First-principles data

Q: What does r2SCAN give for Y3PTe2 in P-3m1?
A: The ab-plane electron-phonon resistivity at 300 K is 36.92 μΩ cm, the e-ph resistivity at 300 K (I ∥ c) is 40.43 μΩ cm, the total EPC strength λ is 0.380 and the electron mean free path at 300 K is 5.906 nm.

Q: What does r2SCAN give for intermetallic Ru2Al3 in P-3m1?
A: The ab-plane electron-phonon resistivity at 300 K is 18.38 μΩ cm, the e-ph resistivity at 300 K (I ∥ c) is 29.07 μΩ cm, the total EPC strength λ is 0.254 and the electron mean free path at 300 K is 9.669 nm.

Q: What does r2SCAN give for the scandium tungsten boride Sc2WB6 in P6/mmm?
A: The ab-plane electron-phonon resistivity at 300 K is 11.93 μΩ cm, the e-ph resistivity at 300 K (I ∥ c) is 15.17 μΩ cm, the total EPC strength λ is 0.247 and the electron mean free path at 300 K is 25.02 nm.

Task: estimate the r2SCAN result for the vanadium gallium carbide V3GaC2 in P63/mmc.
Answer: ab-plane electron-phonon resistivity at 300 K 21.52 μΩ cm, e-ph resistivity at 300 K (I ∥ c) 84.41 μΩ cm, total EPC strength λ 0.356 and electron mean free path at 300 K 5.182 nm

Task: estimate the r2SCAN result for Mg4Rh3Ni in R-3m.
Answer: ab-plane electron-phonon resistivity at 300 K 5.140 μΩ cm, e-ph resistivity at 300 K (I ∥ c) 5.121 μΩ cm, total EPC strength λ 0.155 and electron mean free path at 300 K 18.80 nm

Q: What does PBEsol give for LaZr2Zn in P4/mmm?
A: The ab-plane electron-phonon resistivity at 300 K is 36.85 μΩ cm, the e-ph resistivity at 300 K (I ∥ c) is 68.20 μΩ cm, the total EPC strength λ is 0.482 and the electron mean free path at 300 K is 4.221 nm.

Q: What does r2SCAN give for NbNi in P4/mmm?
A: The ab-plane electron-phonon resistivity at 300 K is 15.96 μΩ cm, the e-ph resistivity at 300 K (I ∥ c) is 13.86 μΩ cm, the total EPC strength λ is 0.609 and the electron mean free path at 300 K is 4.525 nm.
Measurements on NbNi (amorphous) find a resistivity of 195 μΩ cm (metallic glass).

Q: What does r2SCAN give for intermetallic Ag3Rh in P63/mmc?
A: The ab-plane electron-phonon resistivity at 300 K is 9.418 μΩ cm, the e-ph resistivity at 300 K (I ∥ c) is 22.75 μΩ cm, the total EPC strength λ is 0.176 and the electron mean free path at 300 K is 29.39 nm.